First-principles data

PBE0 predicts that As3GaIn2 (P3m1, #156) (at the lattice parameters of In2GaP3) has a calculated minimum direct band gap of 1.566 eV.